* 4H-SiC (P6₃mc, no. 186), Mg-Ti pair (Mg_Si–Ti_Si), 4H polytype, charge -1, C1 symmetry, atom: the defect's Mg, with 4 C as neighbours: r2SCAN highest single-atom vibrational wavenumber with all other atoms frozen 400 cm^-1, middle principal Einstein frequency of the atom with the rest of the lattice held fixed 381 cm^-1, Einstein wavenumber along the softest principal axis (all other atoms fixed) 343 cm^-1
* wurtzite AlN, Ga-O pair (Ga_Al–O_N), charge -1, C1 but nearly Cs symmetry, atom: the defect's O, with 3 Al as neighbours: PBEsol at r²SCAN's lattice highest single-atom vibrational wavenumber with all other atoms frozen 649 cm^-1